Simulation summary

[PET-OMat-S (machine-learned potential)] Hf2N2Zr (R3m): ΔEf = -1.44 eV atom⁻¹
[rVV10] Sb2Te3 (P-3m1): ΔEf = -0.11 eV atom⁻¹ [expt.: Sb2Te3 (rhombohedral, R-3m): formation enthalpy -56.5 kJ/mol, or -0.117 eV/atom (298 K)]
[HLE16] I4TiZr, nanosheet: electron affinity = 5.33 eV
[r²SCAN] CeIrGe3 (I4mm), Al substituting for Ge (4-fold site), 1 in 15: DOS near EF (about ±0.4 eV) = 0.485 states/eV per atom, spin polarization near EF = 40.31 %, total magnetic moment per cell = 4.912 μB, largest atomic spin magnetic moment = 0.962 μB
[r²SCAN] (101)-oriented NaO2Tl surface (I41/amd), film 12.8 angstroms in thickness: ionization potential (IP) = 4.91 eV
[GGA-PBEsol] Cu2ZnBr4 (P-42m), Pb substituting for Cu, 1 in 8: total magnetic moment per cell = 0.924 μB, largest atomic spin magnetic moment = 0.171 μB
[OFR2] AuCa2Sr (P4/mmm), neutral Sr vacancy (VSr), 32-atom host supercell, chemical potentials taken from the elemental phases (remark: doubtful: it includes the strain energy of another functional's geometry): E_f = 0.51 eV
[DD-PBE0] CaCd2Cs2S4 (C2/m), neutral Cd vacancy (VCd), supercell of 36 atoms: calculated largest energy gap near the Fermi level = 2.335 eV, largest atomic spin magnetic moment = 0.761 μB